Calculated properties

Compound	Case	Theory	Remark	Formation energy standard deviation among defect sites, charge -1 [eV]
chlorine interstitial (Cl_i) in a-InGaZnO₄ quenched at a rate of 3 K/ps	Fermi level at the conduction band edge, relative to ½Cl₂	DD-PBE0	a learned potential made the glass; not checked against measurements	0.35